Computed values

## cubic ZrRhIrZn (F-43m, No. 216)
r2SCAN results
ωp: 2.58 eV
RMS Fermi velocity: 6.01 ×10⁵ m/s
ρλ: 47.4 ×10⁻¹⁶ Ω m²

## cubic ZrPdZn2 (F-43m, No. 216)
r2SCAN results
ωp: 3.64 eV
RMS Fermi velocity: 4.62 ×10⁵ m/s
ρλ: 18.7 ×10⁻¹⁶ Ω m²

## orthorhombic TaFe2B (Cmcm, No. 63)
r2SCAN results
ωp: 1.95 eV
RMS Fermi velocity: 1.72 ×10⁵ m/s
ρλ: 25.2 ×10⁻¹⁶ Ω m²
lowest plasma frequency ωp: 1.13 eV
maximum plasma frequency: 2.27 eV
resistivity scaling figure of merit ρλ for the best axis: 19.0 ×10⁻¹⁶ Ω m²

## triclinic Mg2Pd3Zn6 (P-1, No. 2)
r2SCAN results
ωp: 6.19 eV
RMS Fermi velocity: 9.79 ×10⁵ m/s
ρλ: 13.1 ×10⁻¹⁶ Ω m²
lowest plasma frequency ωp: 5.20 eV
maximum plasma frequency: 6.85 eV
resistivity scaling figure of merit ρλ for the best axis: 10.9 ×10⁻¹⁶ Ω m²

## Zr4CuAs (P4/mcc)
r2SCAN results
ωp: 2.85 eV
RMS Fermi velocity: 2.85 ×10⁵ m/s
ρλ: 18.8 ×10⁻¹⁶ Ω m²
lowest plasma frequency ωp: 2.44 eV
maximum plasma frequency: 3.53 eV
resistivity scaling figure of merit ρλ for the best axis: 13.4 ×10⁻¹⁶ Ω m²

## monoclinic PbMnO3 (P2/c, No. 13)
r2SCAN+U+rVV10 results
ωp: 0.46 eV
RMS Fermi velocity: 1.32 ×10⁵ m/s
ρλ: 331 ×10⁻¹⁶ Ω m²
lowest plasma frequency ωp: 0.35 eV
maximum plasma frequency: 0.61 eV
resistivity scaling figure of merit ρλ for the best axis: 206 ×10⁻¹⁶ Ω m²

## orthorhombic CeY2Pb7 (Cmmm, No. 65)
r2SCAN results
ωp: 4.02 eV
RMS Fermi velocity: 5.91 ×10⁵ m/s
ρλ: 19.9 ×10⁻¹⁶ Ω m²
lowest plasma frequency ωp: 3.23 eV
maximum plasma frequency: 4.67 eV
resistivity scaling figure of merit ρλ for the best axis: 15.8 ×10⁻¹⁶ Ω m²

## TiNbP (Pnma)
r2SCAN results
ωp: 2.77 eV
RMS Fermi velocity: 3.66 ×10⁵ m/s
ρλ: 24.9 ×10⁻¹⁶ Ω m²
lowest plasma frequency ωp: 2.61 eV
maximum plasma frequency: 2.93 eV
resistivity scaling figure of merit ρλ for the best axis: 24.0 ×10⁻¹⁶ Ω m²